{"formula": "Ba4Pb2Ga3Ta3O18", "sg": "Imm2", "xc": "DFT-HSE06", "calculated minimum direct energy gap [eV]": 5.45, "bandgap calculated with spin–orbit coupling (SOC) [eV]": 4.94}
{"formula": "Bi2MgCdZnBr12", "sg": "P312", "xc": "DFT-r2SCAN", "atomic volume [Å^3/atom]": 32}
{"formula": "Sc2HfO4S", "sg": "No. 166", "xc": "DFT-r2SCAN", "ΔHf [eV per atom]": -3.5}
{"formula": "delta-Pd2Al3", "sg": "P-3m1", "xc": "MS2", "net spin moment [Bohr magnetons per atom]": 0.0}